PBEsol ΔSCF on r2SCAN geometries run on Pt(111)/a-SiO2/Pt(111), Si atom (bonded to 4 O at 1.62 to 1.63 Å; 3.0 Å into the amorphous SiO2 from the electrode's outer plane) in a stack (remark: atoms' shifts narrowly missed their lab check; one small model of the interface; the stack has a lower, rebuilt form; the oxide's binding energies are probably too high) finished: Fermi-level-referenced Si 2p binding energy (calibrated with one measured line) = 102.08 eV
HSE06 run on oxygen interstitial defect in a-In-Ga-O, In/Ga = 1/5, at a site where it rests at charge 0 as a peroxide ion, with O bonded to Ga at 1.87 Å, Ga at 2.12 Å, and O bonded to Ga at 1.89 Å, Fermi level at the conduction band minimum, against ½O2 (remark: a learned potential made the glass; not checked against measurements, and a related check on crystals missed; one site in one model) finished: energy of formation for charge state 0 = 1.24 eV
G0W0@ωB97X-D3(BJ)//ωB97X-D3(BJ) run on gaseous SnF(dmamp), name: (1-dimethylamino-2-methyl-2-propoxo)fluorotin finished: binding energy of occupied level 1, counted from the highest, with levels of like energy grouped = 8.9 eV
HISS run on β-trisilicon tetranitride (P63/m), (Al_Si–Si_N) defect complex, 3-fold Si-coordinated N site, mean distance 1.74 Å, total magnetic moment 1 μB for q = -1 and 0 μB for q = -2 (remark: one charge is never the lowest (negative U); the pair isn't bound at some charges; such values missed their lab check) finished: vertical emission energy for recombination of a conduction band electron with the defect in charge state -1 = 1.43 eV, vertical photoionization energy for electron emission from charge state -2 = 3.60 eV, E_em^vert (h⁺ capture, initial q = -2) = 3.02 eV, vertical optical ionization energy, hole to the valence band, initial charge state -1 = 5.19 eV
harmonic transition-state theory on r2SCAN+rVV10//rev-vdW-DF2 run on reaction (Cp)* → cyclo[CCHCHCHCH]* + H* on Sc/Si-terminated ScSi(010) (axes c < a < b) (remark: the same calculation in rev-vdW-DF2 missed its lab check on barriers) finished: log10 of the forward rate coefficient in s⁻¹ at 200 °C = -3.5, log10 of the forward rate coefficient in s⁻¹ at 300 °C = -0.7, log10 of the forward rate coefficient in s⁻¹ at 400 °C = 1.3, base-10 logarithm of the per-site reverse rate constant in s⁻¹ at 300 °C and unit coverages = 2.3
PBEsol run on cubic gold (Fm-3m), substitutional Rh (Au site) at the 1/2⟨110⟩ dislocation of 60° character, b = 1/2⟨110⟩, ξ ∥ ⟨110⟩, (111) glide plane, defect repeated periodically every 8.7 Å along the line finished: nearest-neighbor distance of Rh at the dislocation core = 2.78 Å, Loewdin partial charge of the rhodium atom at the dislocation core = -0.20 e, lowest-energy site to core center distance = 5.5 Å, percentage excess in Voronoi volume at its preferred site in the pristine core = -0.7 %
r2SCAN run on W2C (P-31m), Au on C's site, the lowest of the inequivalent sites finished: q_Bader(Au) = -0.71 e, μ(Au) = 0 μ_B, trace of the relaxation volume tensor = 14.3 Å^3, closest Au-W contact = 2.47 Å, closest Au-C contact = 2.80 Å
rev-vdW-DF2 run on elementary step CCHCHCC* + * → CCHCHC* + C* on Rh(100) (remark: not checked against measurements) finished: surface reaction energy ΔE, each adsorbate in its own cell = -1.08 eV